DFT results

At the r2SCAN+rVV10 level, a Si atom (in H2ISi; bonded to 2 H and I, and to O of the surface) of reacted SiH2I2 (split into H2ISi (on O) and I (on La)) on (0001)-oriented hexagonal La₂O₃ with a hydroxylated surface carrying 10.0 OH sites per nm² (adsorbed at a surface density of 0.83 × 10¹⁴ per cm²) (remark: one of several forms of this termination; the surface is metastable, as it has a lower form; other products may be lower) shows a minimum bond distance r_min(Si–H) of 1.48 angstrom, a longest Si–H bond length of 1.49 angstrom, a bonded Si–I distance of 2.51 angstrom, a Si(adsorbate)-O(surface) bond distance of 1.60 angstrom and a vertical distance above the highest heavy atom of the adsorbate-free surface of 1.5 angstrom.
According to r2SCAN+rVV10, a Si atom (bonded to 3 H, and to O of the surface) of intact adsorbed SiH3Cl on bare α-Al₂O₃ (0001) substrate (adsorbed at a surface density of 0.73 × 10¹⁴ per cm²) (remark: partly dissociated, with a bond stretched by over 18%; at best metastable, as a reacted form is lower; a bond of the surface opens) has a minimum bond distance r_min(Si–H) of 1.46 angstrom, a longest Si–H bond length of 1.68 angstrom, a Si(adsorbate)-O(surface) bond distance of 1.69 angstrom and a vertical distance above the highest heavy atom of the adsorbate-free surface of 1.9 angstrom.
According to r2SCAN+rVV10, a Si atom (bonded to 3 H and N, and to 2 Ni of the surface) of intact adsorbed SiH3(NMe2) on clean NiSi(010) (Pnma setting, b the shortest axis) (adsorbed at a surface density of 0.89 × 10¹⁴ per cm²) (remark: the thin slab distorts; the surface is metastable, as it has a lower form) has a minimum bond distance r_min(Si–H) of 1.49 angstrom, a longest Si–H bond length of 1.71 angstrom, a bonded Si–N distance of 1.87 angstrom, a minimum adsorbate–substrate bond length d(Si–Ni) of 2.21 angstrom, a max. Si-Ni bond length (adsorbate-substrate) of 2.27 angstrom and a vertical distance above the highest heavy atom of the adsorbate-free surface of 2.0 angstrom.